DFT results

HSE06-D3(BJ)//r2SCAN+rVV10 with a ωB97M-V cluster correction predicts that the reaction O-Sn(NMe2)3* + H → O-Sn(NMe2)2* + HNMe2 (ligand's removal by a hydrogen atom; following O-H* + Sn(NMe2)4 → O-Sn(NMe2)3* + HNMe2; the grafted Sn is bonded to one O of the surface) on α-cristobalite SiO2(101) with 4.9 single silanols per nm² (1.63 nm² cell) (remark: not checked against measurements; a barrierless path may exist; a lower path may exist; the surface has already gained unpaired spins) has an activation energy with respect to the adsorbed reactant of 0.96 eV and an energetic span δE, max(E_j − E_i) with state j after state i, desorption included of 0.96 eV.